Computed values

Q: What does r2SCAN+rVV10 give for BPF6 (P1)?
A: The energy of formation is -2.76 eV/atom.

Task: estimate the r2SCAN+rVV10 result for cristobalite-type AsBO$_{4}$ (#82).
Answer: energy of formation -1.87 eV/atom